the rhombohedral TaV2C2(0001) surface (R-3m) was studied in r2SCAN, where its workfunction equals 4.46 eV.
Within r2SCAN, the monoclinic VRh4Cu3(001) surface (C2/m) is found to have a workfunction of 4.69 eV.
the orthorhombic Mn2C(221) surface (Pbcn) was studied in r2SCAN, where its workfunction equals 3.65 eV.
Within r2SCAN, the tetragonal Co3Ir3Al2(110) surface (P4/mmm) is found to have a workfunction of 4.96 eV.
Within r2SCAN, the (02-21) surface of Ti3Cr2Tc2 (R-3m) is found to have a workfunction of 3.72 eV.
the cubic ZrNi4In(100) surface (F-43m) was studied in r2SCAN, where its workfunction equals 3.79 eV.
Within r2SCAN, the hexagonal ZrN(10-11) surface (P63/mmc) is found to have a workfunction of 3.07 eV. In experiments on ZrN (Fm-3m), the work function is 3.9 eV.
the tetragonal LiLa4Te5(100) surface (I4) was studied in r²SCAN+rVV10, where its workfunction equals 2.97 eV.